{"formula": "β-silicon nitride", "case": "neutral interstitial Si (Si_i), Si-rich case, periodic cell with 28 atoms", "xc": "PBE+D3", "remark": "doubtful: it includes the strain energy of another functional's geometry", "formation energy E_f [eV]": 6.25}
{"formula": "Cu2CdSnO4", "sg": "P312", "case": "neutral vacant O site (Va_O) (3-fold site), 24-atom cell, chemical potentials of the pure elements", "xc": "MACE-MPA-0 (machine-learned potential)", "formation energy E_f [eV]": 3.75}
{"formula": "FeB-type titanium monosilicide", "case": "neutral vacant Si site (Va_Si), Ti-rich case, periodic cell with 32 atoms", "xc": "PET-OMAD-S (machine-learned potential)", "formation energy E_f [eV]": 0.77}
{"formula": "CoPdTe4", "sg": "P2/m", "case": "neutral vacant Co site (Va_Co), 24-atom cell, chemical potentials of the pure elements", "xc": "LDA", "formation energy E_f [eV]": 1.26}
{"formula": "Si5C3", "sg": "P-43m", "case": "neutral C interstitial, 32-atom cell, C-rich", "xc": "PBE+D3", "remark": "doubtful: it includes the strain energy of another functional's geometry", "formation energy E_f [eV]": 1.84}
{"formula": "Sb2SeTe2", "sg": "R3m", "case": "neutral Te on the Sb site (Te_Sb) (next to 6 Te), 35-atom cell, chemical potentials of the pure elements", "xc": "MACE-MPA-0+D3(BJ) (machine-learned potential)", "formation energy E_f [eV]": 0.60}
{"formula": "Hf2Sn2S3Se5", "sg": "Pm", "case": "neutral Se vacancy (site 4 of 5), 24-atom cell, from the pure elements", "xc": "PBE+D3(BJ)", "formation energy E_f [eV]": 1.92}
{"formula": "SnSi5Ge6", "sg": "P3m1", "case": "neutral O interstitial, 36-atom cell, from the pure elements", "xc": "SevenNet-0 (machine-learned potential)", "formation energy E_f [eV]": -2.03}
{"formula": "fcc iridium", "sg": "Fm-3m", "case": "neutral interstitial Ir (Ir_i), 27-atom cell, chemical potentials of the pure elements", "xc": "PBE", "remark": "doubtful: it includes the strain energy of another functional's geometry", "formation energy E_f [eV]": 13.27}
{"formula": "Pt3S2Se4", "sg": "P-3m1", "case": "neutral vacant Se site (Va_Se) (site 2 of 2), 36-atom cell, chemical potentials of the pure elements", "xc": "PBE+D3(BJ)", "formation energy E_f [eV]": 2.04}
{"formula": "GaAl2B3N6", "sg": "Cm", "case": "neutral Ga on the B site (Ga_B) (site 1 of 3), 36-atom cell, chemical potentials of the pure elements", "xc": "PBE+D3(BJ)", "formation energy E_f [eV]": 2.88}
{"formula": "Sc3InN4", "sg": "Pm-3m", "case": "neutral In on the Sc site (In_Sc), 32-atom cell, chemical potentials of the pure elements", "xc": "PET-OMat-S+D3(BJ) (machine-learned potential)", "formation energy E_f [eV]": 4.51}